First-principles data

α-Al2O3 (space group R-3c) | PBE0+D4 | computed maximum gap around the Fermi energy: 8.436 eV | computed highest occupied to lowest unoccupied eigenvalue gap: 8.436 eV [observed: band gap 8.8 eV (α, 300 K)]
Cs2PtCl5F (space group I4mm) | r²SCAN | cell volume per atom: 29.6 Å3/atom
Sc7InN8 (space group C2/m), neutral Sc vacancy (site 4 of 4), 32-atom cell | PBE (remark: doubtful) | total spin magnetic moment of the cell: 0.356 μ_B | maximum atom-resolved spin moment: 0.057 μ_B
Zn2SeS (space group Cm) | PBE (remark: doubtful: it includes the strain energy of another functional's geometry) | E_mix (ref. ZnSe and ZnS, both P63mc): 10.38 meV/atom